Computed values

Q: What does PBEsol give for Zr$_{2}$ZnN (space group Cmcm, orthorhombic)?
A: The transverse acoustic velocity v$_{T}$ in polycrystalline form is 3.479 km/s and the Θ$_{D}$ (elastic) is 464.8 K.

Measurements on Cu2ZnGeS4 (Pmn21) find a band gap of 2.2 eV (orthorhombic).
Q: What does HSE12 give for wurtzite-stannite Cu2ZnGeS4 (space group Pmn21)?
A: The calculated widest gap in the density of states around E$_{F}$ is 2.275 eV and the calculated energy gap between occupied and unoccupied states is 2.275 eV.

Task: estimate the PBEsol result for a Fe$_{2}$Co(11$\bar{2}$0) slab (space group P$\bar{6}$m2, hexagonal) (3.6 Å thick layer) (remark: doubtful: the cells may differ in a second way, such as a distortion that only some of them made, so their differences needn't come from the stated change).
Answer: net magnetic moment μ 2.41 μ_B/atom

Task: estimate the PET-OMAD-S (machine-learned potential) result for TaMoN$_{2}$ (space group P$\bar{6}$m2, hexagonal).
Answer: wavenumber of the lowest-lying optical phonon at the Brillouin zone centre (negative if imaginary) 105.5 1/cm

Task: estimate the r2SCAN result for Ga$_{2}$AlP$_{3}$ (space group Cm, monoclinic).
Answer: lattice constant a 12.81 angstrom, b-axis length 3.862 angstrom and c-axis length 10.92 angstrom

Task: estimate the HSE06 result for a (100)-oriented slab of Ti$_{6}$RuFe (~11 Å thick ({110} of the parent tetragonal lattice), outermost Fe replaced by Ni).
Answer: density of electronic states g(E) within roughly 0.2 eV on either side of the Fermi level 0.764 states/eV per atom

Q: What does PBEsol give for a ZrTaO$_{4}$(001) slab (space group P2$_{1}$/c, monoclinic) (10.5 Å thick layer)?
A: The electron affinity χ is 3.67 eV.

Task: estimate the BEEF-vdW result for neutral C$_{\mathrm{i}}$ in ZrCu$_{4}$Al$_{8}$ (space group Immm, orthorhombic) (26 atoms per supercell).
Answer: density of electronic states g(E) within roughly 0.4 eV on either side of the Fermi level 0.316 states/eV per atom